DFT results

Within r²SCAN, the F_O-Hᵢ complex in α-quartz SiO₂ [P3₂21] (charge 0, C1 symmetry, local vibrational mode: the highest of 4, mainly a stretch of Si-H) is found to have a 1D anharmonic fundamental frequency along this mode of 2464 cm^-1, an anharmonic first-overtone frequency of 4883 cm^-1, an anharmonic fundamental ν_01 after H → D isotopic substitution of 1779 cm^-1, an anharmonicity-corrected H/D isotopic wavenumber ratio of 1.386 and a relative anharmonic shift from the harmonic wavenumber of -1.9 %.